Calculated properties

| Formula | Symmetry | Case | Theory | Remark | Substitution energy [eV] |
|---|---|---|---|---|---|
| BaAuZn2Si | I4mm | Al_{Zn}, substitution level 1/10 | optB88-vdW | doubtful: it includes the strain energy of another functional's geometry | -0.30 |
| Sc3RuCoGa4 | P3 | Cd_{Ga} (4-fold site), substitution level 1/12 | GGA-PBEsol | - | 1.14 |
| Zr3Au2In | P4/mmm | W_{Zr} (next to 4 Au, 4 In and 4 Zr), substitution level 1/12 | GGA-PBEsol | doubtful | 2.18 |
| BaO6Cl2 | Fdd2 | F_{O} (site 2 of 3), substitution level 1/24 | DFT-LDA | doubtful: it includes the strain energy of another functional's geometry | -0.92 |
| ScHf2Pt2 | P4/mbm | Ti_{Sc}, substitution level 1/6 | HSE06 hybrid DFT | - | 0.38 |
| 2H-AlN | - | Ag_{Al}, substitution level 1/36 | r2SCAN+rVV10 | - | 8.31 |
| Ag2HgI4 | I-42m | Cd_{Hg}, substitution level 1/8 | r2SCAN meta-GGA | - | -1.07 |
| BaAu | Pnma | Cu_{Au}, substitution level 1/16 | SevenNet-l3i5 (machine-learned potential) | - | 1.41 |
| ordered W0.2Mo0.8N | P-6m2 | O_{N} (site 3 of 3), substitution level 1/20 | HSE06 hybrid DFT | doubtful | -0.56 |
| MnAl | P4/mmm | Hf_{Mn}, substitution level 1/16 | GGA-PBEsol | - | 0.80 |
| YCuPbS3 | Pnma | Sn substituting for Pb, 1 in 8 | HSE06 hybrid DFT | - | 0.55 |
| MgPb3S4 | C2/m | Ag_{Mg}, substitution level 1/6 | GGA-PBEsol | - | 3.02 |
| enargite-type Cu3PSe4 | - | I_{Se} (site 3 of 3), substitution level 1/16 | HSE06 hybrid DFT | doubtful: it includes the strain energy of another functional's geometry | 1.14 |
| AlB3P3As | Pm | Se_{As}, substitution level 1/8 | WC | doubtful: it includes the strain energy of another functional's geometry | 0.91 |
| Ga8P2As3Sb3 | Pm | Ge_{Ga} (site 1 of 8), substitution level 1/16 | optB88-vdW | doubtful: it includes the strain energy of another functional's geometry | 1.03 |
| B2 NiAl | - | Ir_{Ni}, substitution level 1/16 | r2SCAN meta-GGA | - | -0.58 |
| hexagonal Y2O3 | P-3m1 | Nb_{Y}, substitution level 1/18 | HSE06 hybrid DFT | doubtful: it includes the strain energy of another functional's geometry | 4.50 |
| Y2CrMoCSi2 | Cm | W_{Cr}, substitution level 1/4 | GGA-PBEsol | - | 0.13 |
| La2PtAl | R3m | Ga substituting for Al, 1 in 8 | rev-vdW-DF2 | doubtful: it includes the strain energy of another functional's geometry | -0.18 |
| tetradymite-type Bi2Se2Te | - | Si_{Te}, substitution level 1/7 | r2SCAN+D3(BJ)+SOC | doubtful: it includes the strain energy of another functional's geometry | 2.98 |
| Bi4Si3O12 | I-43d | Pt substituting for Bi, 1 in 8 | r2SCAN meta-GGA | - | 4.52 |
| NaH4O2I | P-1 | Te_{I}, substitution level 1/6 | r2SCAN+D3(BJ)-ATM | - | 2.59 |
| HfPdSi | Pnma | Sc_{Hf}, substitution level 1/8 | r2SCAN meta-GGA | - | -0.07 |
| TaV2Ga | P4/mmm | Pb_{Ga}, substitution level 1/8 | r2SCAN+rVV10 | - | 1.72 |